First-principles data

ordered W0.5Mo0.5Se2 (P3m1, #156) by r2SCAN meta-GGA (remark: doubtful: it includes the strain energy of another functional's geometry) → ΔEf -0.4 eV atom⁻¹